Calculated properties

YScGa2N4 (space group P2/m) by PET-OMat-S (machine-learned potential) -> shear modulus (Hill average) 55.91 GPa, Young's modulus (Hill average) 151.7 GPa
ordered Sc0.5In0.5N (space group Imma) by GGA-PBEsol -> energy of formation -0.90 eV/atom
rhombohedral LaFeO3 (space group R-3c), at 4 GPa by GGA-PBE -> theoretical band gap 0.73 eV
In2GaAlO6 (space group R3), biaxially strained by -3% in the (0001) plane by GGA-PBEsol -> volume 10.3 Å³/atom
CdGeSb2Se5 (space group P3m1), -0.5% biaxial strain in the (0001) plane by rev-vdW-DF2 -> theoretical smallest direct gap 0.235 eV
CdZnO2 (space group R3m), -0.5% biaxial strain in the (11-20) plane by PBE+D4 (remark: without LO-TO splitting) -> top optical phonon 535 cm-1
ReMoO6 (space group P4mm), +2% uniaxial strain parallel to [100] by GGA-PBEsol (remark: doubtful) -> energy relative to the unstrained cell 3.529 meV/atom
copper (space group Fm-3m), +1% uniaxial strain parallel to [111] by PBE+rVV10L -> density of states at the Fermi level 0.305 states/eV per atom, mean Fermi velocity 10.90 10⁵ m/s, energy relative to the unstrained cell 0.683 meV/atom, uniaxial stress, positive in tension 1.807 GPa
SrVBi2 (space group I4/mmm) by GGA-PBEsol -> net moment 0.73 μB/atom
AgAl5 (space group C2/m) by MACE-MPA-0 (machine-learned potential) -> shear modulus (Hill average) 21.79 GPa, Young's modulus (Hill average) 60.08 GPa, Poisson's ratio (Hill average) 0.379, longitudinal speed of sound in a polycrystal 5.248 km/s, transverse speed of sound in a polycrystal 2.320 km/s, elastic Debye temperature 305.6 K
VRuNiSi (space group I-4m2), P = 16 GPa by GGA-PBE -> lattice constant a 4.163 Å, lattice constant c 5.436 Å, density 8.419 g/cm³, mean distance to the nearest neighbour 2.486 Å, mean distance from the Ru site to its 14 nearest neighbours 2.650 Å
CuZnO2 (space group P3m1) by GGA-PBEsol -> energy of formation -0.92 eV/atom
HfN (space group Fm-3m), on the lattice of TiN by r2SCAN meta-GGA -> density of states within about 0.2 eV of the Fermi level 0.240 states/eV per atom, mean Fermi velocity 12.99 10⁵ m/s
titanium dioxide (space group Pnma), biaxially strained by +4.5% in the (010) plane by MACE-MPA-0 (machine-learned potential) (remark: doubtful) -> energy relative to the unstrained cell 40.04 meV/atom, mean in-plane stress, positive in tension 7.841 GPa
Ru3IrO8 (space group C2/m) by BLYP -> energy of formation -1.29 eV/atom
FeCo7 (space group P4/mmm) by DFT-LDA -> density of states within about 0.2 eV of the Fermi level 1.178 states/eV per atom, spin polarisation near the Fermi level -63.49 %, largest spin moment on one atom 2.433 μB